DFT results

La4Pb3 (I-43d), r2SCAN structure
functional: DFT (PBEsol)
remark: its Fermi surface is small, so slight doping could change this greatly; it has a gap, or nearly one, in some functional, so may be no metal
ρλ at constant λ: 438 ×10⁻¹⁶ Ω m²

a-Ga-Zn-O (cation ratio Ga:Zn = 1:2), Zn atom (bonded to 4 O; 3.67 Å from the defect) at an O vacancy holding one H (charge +1; as H on metal; the missing O was bonded to 2 Ga and 1 Zn; nearest metals Ga at 1.7 Å, Zn at 2.9 Å, Ga at 3.0 Å, Zn at 3.4 Å and Zn at 3.4 Å)
functional: LAK on r2SCAN geometries
remark: such values missed their lab check; a learned potential made the glass
C_Q(⁶⁷Zn): 17.9 MHz

amorphous SiO2 with 4.1 OH/nm², reaction O-H* + MoO2Cl2 → O-MoO2Cl* + HCl at a full inhibitor layer of 2,2,6,6-tetramethyl-3,5-heptanedione (enol) (bound by Hthd + OH* → C11H19O2* + H2O; 1.4 per nm²), less one molecule per cell,, 1.45 nm² cell
functional: rev-vdW-DF2//r2SCAN+rVV10
remark: not checked against measurements; one patch of a glass that a learned potential made; the slab has a lower form
apparent activation energy relative to the separated reactants: -0.21 eV
activation barrier from the adsorbed state: 0.57 eV
E(adsorbed products) − E(separated reactants): -0.61 eV
reaction energy to the fully separated products, referenced to the separated reactants: -0.21 eV

uncovered W(110) vs. NH2/NH-terminated amorphous Si3N4 (4.3 and 4.3 per nm² respectively), initial uptake of tetrakis(dimethylamido)hafnium after the inhibitor butyl(dimethylamino)dimethylsilane (100 Pa; a full layer wherever it stays), precursor at 10 Pa
functional: transition-state theory on r2SCAN+rVV10 (no better than guessing on published processes)
remark: this method missed its lab check on sticking probabilities; first steps on ideal surfaces, not a film's selectivity; one patch of a glass that a learned potential made; the slab has a lower form; this approach missed its lab check on selectivity; uptake on W(110) may be too high
log10(R_W(110)/R_Si3N4) for uptake at 150 °C: -15.7
log10(R_W(110)/R_Si3N4) for uptake at 250 °C: -13.0
log10(R_W(110)/R_Si3N4) for uptake at 350 °C: -11.0

magnesium- and silicon-codoped wurtzite AlN, with 8.33% and 8.33% of cation sites occupied, respectively, (0001) film at +3% biaxial strain, one quasi-random Al40Mg4Si4N48 cell, single domain
functional: DFT (PBEsol)
remark: the same calculation in r2SCAN+rVV10 missed its lab check
d33,f (clamped film, out-of-plane): 9.24 pm/V

tetragonal ZrO2:Al,Mo (P42/nmc, 12.5% Al and 6.25% Mo relative to all cations), stress-free, one quasi-random Zr26Al4Mo2O64 cell
functional: r2SCAN+rVV10
remark: the tetragonal cell is distorted, and is tetragonal only on average
volume per cation: 33.23 Å³

Ir(CH2CHCH2)3_ad → Ir(CH2CHCH2)2(CH2CHCH)_ad + H_ad on IrSi (011) (Si-terminated, axes b < a < c)
functional: harmonic transition-state theory on r2SCAN+rVV10//rev-vdW-DF2
remark: the same calculation in rev-vdW-DF2 missed its lab check on barriers
log10 of the forward rate coefficient in s⁻¹ at 200 °C: 3.4
log10 of the forward rate coefficient in s⁻¹ at 300 °C: 5.1
log10 of the forward rate coefficient in s⁻¹ at 400 °C: 6.3
300 °C reverse rate constant per site at unit coverages, log10(k/s⁻¹): -8.6
reactive sticking coefficient at 300 °C (log10): 0.0

SiH4 adsorbed on Ni/Si-terminated NiSi(111) precovered with 0.6 iPr-dad per nm², 1.54 nm² cell, iPr-dad: 1,4-diisopropyl-1,4-diazabutadiene
functional: rev-vdW-DF2
longest Si-H bond length in the adsorbate: 1.50 Å

gaseous GaH3(NMe3), name: trihydrido(trimethylamine)gallium
functional: B2GP-PLYP-D3(BJ)//ωB97X-D3(BJ)
remark: not checked against measurements
vertical ionisation energy (VIE): 9.71 eV
adiabatic ionisation potential (AIP): 8.62 eV

beta-Si3N4 (P6_3/m), tantalum dopant on a silicon site (Ta_Si), charge +1
functional: r2SCAN + T-matrix
remark: not checked against measurements; the defect's scattering is probably a little low; a weak resonance can come from the cell's size; this method makes the pure crystal's conductivity far too high
phonon-scattering resonance frequency f_res: 2.8 THz

Si-Si scission by H2O(l) (Si model cluster: Si(OH)3-SiH3), no further explicit waters, etchant at 1 mol/L, direct path with no adduct
functional: ωB97M-V/C-PCM//B3LYP-D4
remark: this method missed its lab check
ΔG‡(25 °C, largest rise from reactants or any earlier minimum): 150.4 kJ mol⁻¹
log10 of the reaction rate per bond in 1/s from the Eyring equation for pure water at 25 °C: -13.6

NaCl-type AlN with zinc substituting for 8.33% of the cations and oxygen for 8.33% of the anions, stress-free, one quasi-random Al44Zn4N44O4 cell
functional: r2SCAN+rVV10
ECN of Al: 6.0
average bond length of Al: 2.018 Å
ECN of Zn: 5.8
average bond length of Zn: 2.106 Å
ECN of N: 6.0
average bond length of N: 2.022 Å